First-principles data

crystal & space group & system & theory & N K-edge E_0 (first inflection, FCH) [eV] & photon energy of the first N K-edge NEXAFS peak (FCH) [eV] & X-ray absorption cross section at the first maximum of the nitrogen K edge in the full-core-hole approximation [Mb] & photon energy of the most intense N 1s NEXAFS resonance with a full core hole [eV] \\
\hline
rhombohedral (HF)3(NF3) & R3 & element: N, hole: whole & r²SCAN, with a whole hole & 405.5 & 405.9 & 27.597 & 405.9 \\